{"compound": "monoclinic hafnium oxide", "space_group": "P21/c, no. 14", "method": "SevenNet-l3i5 (machine-learned potential)", "energy difference ΔE with respect to the Pca21 phase [meV per atom]": -27.06}